Simulation summary

SevenNet-0 (machine-learned potential) predicts that Mg2YAg in Imm2 has a bulk elastic modulus of 48 GPa.

PBEsol gives substitutional indium on the vanadium site (site 1 of 2) in V4GaSiN2 in P-6m2 (substitution level 1/16) an energy of substitution of 4.4 eV.

HSE06 predicts that a neutral iridium-site vacancy (next to 10 Ir and 2 Zn) in Ir7Zn in Fm-3m (zinc-rich, 32 atoms/cell) (remark: doubtful: it includes the strain energy of another functional's geometry) has a formation energy of 2.2 eV.

r²SCAN-L predicts that CSi7 in C2/m has a volume per atom of 19 Å^3/atom.

r²SCAN+rVV10 gives substitutional cadmium on the gallium site in Fr2AgGaF6 in Fm-3m (substitution level 1/4) a total spin magnetic moment of the cell of 1 μ_B and a largest local spin magnetic moment μ_spin of 0.207 μ_B.

r²SCAN predicts that Zr2CoNi in P2_1/m has a volume per atom of 16 Å^3/atom.

r²SCAN predicts that a neutral N interstitial in YbIr2 in Fd-3m (24-atom cell) has a largest displacement magnitude among host-lattice atoms of 0.419 Å.

HSE06 gives the NaTl2AlF6(110) surface in Fm-3m (5.9-Å-thick slab) a γ_surf of 0.3 J/m².

HLE17 gives NbRu3Ge2 in P4/mmm a DOS near E_F (about ±0.4 eV) of 0.630 states/eV per atom.

r²SCAN+D3(BJ) predicts that substitutional antimony on the sulfur site (site 2 of 3) in HfSn2S3Se3 in P3m1 (substitution level 1/12) (remark: doubtful: the moment doesn't fit the electron count, so bands are partly filled on this k-mesh) has a computed widest gap in the density of states around E_F of 0.275 eV and a computed ε(lowest unoccupied) − ε(highest occupied) of 0.000 eV.

r²SCAN predicts that Zr3Hf3GeSi2 in P-62m has an E_f of -0.8 eV/atom.

HSEsol predicts that a (100)-oriented film of Ti2Pt2In (slab thickness of about 7 Å, indexed in the ordered cell, Pt atoms nearest the surface replaced with Cu) has a DOS near E_F (about ±0.2 eV) of 0.546 states/eV per atom, a spin polarization near E_F of 6.56 % and a largest local spin magnetic moment μ_spin of 0.870 μ_B.

HSE06 gives substitutional boron on the carbon site in LiScC2O6 in R-3 (substitution level 1/8) an energy of substitution of -0.1 eV.

PBEsol gives the ZrFeNiSi2(100) surface in I-4m2 (7.4-Å-thick slab) a γ_surf of 2.7 J/m².

PET-OMat-S (machine-learned potential) gives Hf2MnO3 in P-62c a bulk elastic modulus of 179 GPa.

HSE06+D3(BJ) gives a neutral chlorine-on-bromine antisite defect in BrCl (bromine monochloride) in Cmcm (supercell of 32 atoms) a computed widest gap in the density of states around E_F of 2.993 eV and a computed ε(lowest unoccupied) − ε(highest occupied) of 2.993 eV.

SevenNet-l3i5 (machine-learned potential) gives ZrCr5MoP4 in Amm2 an E_f of -0.6 eV/atom.

HSE06 predicts that the ordered SrMg0.5Zn0.5(110) surface in P4/mmm (5.5-Å-thick slab) (remark: doubtful: it includes the strain energy of another functional's geometry) has a γ_surf of 0.5 J/m².

PBEsol predicts that a neutral Al-on-Cu antisite in MnCu2Al Heusler alloy in Fm-3m (32-atom cell) has a DOS near E_F (about ±0.4 eV) of 0.401 states/eV per atom, a spin polarization near E_F of -20.79 % and a largest local spin magnetic moment μ_spin of 3.330 μ_B.

r²SCAN gives double perovskite LiLa2NbO6 a conduction-band effective mass of 2.13 m_0.

HSE06 predicts that ordered Cd0.8Hg0.2Se0.2Te0.8 in Cm has a volume per atom of 34 Å^3/atom.

As measured, undoped TiO2 (anatase, I41/amd) has a band gap of 3.2 eV (bulk). DD-PBE0 gives substitutional lutetium on the titanium site in anatase (titanium dioxide) (substitution level 1/10) a computed widest gap in the density of states around E_F of 3.238 eV and a computed ε(lowest unoccupied) − ε(highest occupied) of 0.000 eV.

PBEsol+D3(BJ) predicts that the ordered GaP0.4Sb0.6(100) surface in Imm2 (4.1-Å-thick slab) has an E_vac − E_VBM of 5.0 eV.

rVV10 gives HfZr3Se8 in R-3m (remark: doubtful: the gap is so narrow that the bands may be inverted) a conduction-band effective mass of 0.39 m_0.